DFT results

compound, method, remark, reaction enthalpy at 298 K [kJ mol⁻¹], Gibbs free energy change of the reaction at 298 K and 1 bar [kJ mol⁻¹], Gibbs free energy change of the reaction at 500 K and 1 bar [kJ mol⁻¹], Gibbs free energy change of the reaction at 700 K and 1 bar [kJ mol⁻¹]
gas-phase reaction ZnI2 + NH3 → ZnI(NH2) + HI, ωB97M-V//PBE0-D3(BJ), not checked against measurements, 128.4, 123, 117, 111